1. Li2Mg2O(O2)2 [P-3m1, #164]: HSE06 calculated electronic band gap 4.1 eV
2. Ti2(CN2)N2 [P-3m1, #164]: HSE06 calculated electronic band gap 1.8 eV
3. K3SbSe4 [I-43m, #217]: G0W0 with spin-orbit coupling calculated electronic band gap 3.1 eV
4. Li3Pt2Ag [P-3m1, #164]: r2SCAN calculated electronic band gap 0.0 eV
5. LiSrB3S6 [Cc, #9]: HSE06 calculated electronic band gap 3.9 eV
6. Sr3O2(O2) [Imm2, #44]: DD-r2SCANH with spin-orbit coupling calculated electronic band gap 6.7 eV
7. B3PS2 [R3m, #160]: HSE06 calculated electronic band gap 2.0 eV
8. (HF)4(ClF) [I4, #79]: r2SCAN+D4 calculated electronic band gap 3.6 eV